At the r2SCAN+rVV10 level, TiAl(101) on HfO2(−111) (baddeleyite structure) shows an interface distance d_int of 1.23 Å. At the r2SCAN+rVV10 level, Pt(001) deposited on Hf-terminated SrHfO3(101) (orthorhombic perovskite structure) shows an interface distance d_int of 2.16 Å. At the r2SCAN+rVV10 level, Pt(001) on Ga2O3(01−12) (corundum structure) shows an interface distance d_int of 1.93 Å. According to r2SCAN+rVV10, W(110) on CaF2(110) (fluorite structure) has an interface distance d_int of 2.29 Å. According to r2SCAN+rVV10, W(110) deposited on Sc2Si2O7(110) (thortveitite structure) has an interface distance d_int of 2.07 Å. According to r2SCAN+rVV10, Re(0001) deposited on TiO2(110) (brookite structure) has an interface distance d_int of 1.84 Å. At the r2SCAN+rVV10 level, Sb(0001) deposited on AlF3(11−20) (rhombohedral trifluoride structure) shows an interface distance d_int of 2.19 Å. At the r2SCAN+rVV10 level, Ir(111) deposited on KCl(001) (rock salt structure) shows an interface distance d_int of 2.60 Å. At the r2SCAN+rVV10 level, TiAl(101) deposited on Al2O3(100) (β-gallia structure) shows an interface distance d_int of 2.33 Å. According to r2SCAN+rVV10, Cr(110) deposited on Nb2O5(111) (B-type pentoxide structure) has an interface distance d_int of 1.30 Å. At the r2SCAN+rVV10 level, CuAu(101) on SrMoO4(112) (scheelite structure) shows an interface distance d_int of 1.71 Å. According to r2SCAN+rVV10, Ni(111) deposited on ScB2(10−11) (aluminium diboride structure) has an interface distance d_int of 1.69 Å. According to r2SCAN+rVV10, Au(001) on ZnWO4(010) (wolframite structure) has an interface distance d_int of 2.37 Å. At the r2SCAN+rVV10 level, Rh(001) deposited on NaTaO3(120) (orthorhombic perovskite structure) shows an interface distance d_int of 1.43 Å. According to r2SCAN+rVV10, AgMg(110) deposited on Si2N2O(110) (sinoite structure) has an interface distance d_int of 1.76 Å. At the r2SCAN+rVV10 level, Pt(001) deposited on HfGeO4(001) (scheelite structure) shows an interface distance d_int of 2.08 Å. According to r2SCAN+rVV10, Cu3Au(111) deposited on Nb2O5(110) (B-type pentoxide structure) has an interface distance d_int of 2.12 Å. According to r2SCAN+rVV10, Ga(010) deposited on Si3N4(10−10) (α-silicon nitride structure) has an interface distance d_int of 2.10 Å. At the r2SCAN+rVV10 level, Mo(110) deposited on TiO2(001) (anatase structure) shows an interface distance d_int of 1.38 Å. According to r2SCAN+rVV10, Mo(110) deposited on Ta3N5(110) (pseudobrookite structure) has an interface distance d_int of 1.48 Å. At the r2SCAN+rVV10 level, Rh(111) deposited on Si3N4(0001) (α-silicon nitride structure) shows an interface distance d_int of 1.76 Å. At the r2SCAN+rVV10 level, Zn(0001) deposited on AlF3(11−20) (rhombohedral trifluoride structure) shows an interface distance d_int of 2.87 Å. According to r2SCAN+rVV10, CoAl(110) deposited on HfC(110) (rock salt structure) has an interface distance d_int of 1.97 Å. At the r2SCAN+rVV10 level, Pd(111) deposited on CaTiO3(001) (orthorhombic perovskite structure) shows an interface distance d_int of 1.94 Å. According to r2SCAN+rVV10, Cd(0001) deposited on Si2N2O(010) (sinoite structure) has an interface distance d_int of 2.38 Å. At the r2SCAN+rVV10 level, CuPd(110) deposited on La2SiO5(−101) (X1 oxyorthosilicate structure) shows an interface distance d_int of 1.91 Å. According to r2SCAN+rVV10, Cu3Au(111) deposited on LaInO3(010) (orthorhombic perovskite structure) has an interface distance d_int of 1.74 Å. According to r2SCAN+rVV10, Bi(0001) on Ca-ended CaSnO3(010) (orthorhombic perovskite structure) has an interface distance d_int of 2.66 Å. According to r2SCAN+rVV10, Ru(0001) deposited on GeO2(0001) (quartz structure) has an interface distance d_int of 1.84 Å. According to r2SCAN+rVV10, Pd(001) on La2O3(0001) (A-type sesquioxide structure) has an interface distance d_int of 1.92 Å. At the r2SCAN+rVV10 level, Mg(0001) deposited on LiF(110) (rock salt structure) shows an interface distance d_int of 2.48 Å. At the r2SCAN+rVV10 level, Ta(110) deposited on Al2O3(01−12) (corundum structure) shows an interface distance d_int of 2.05 Å.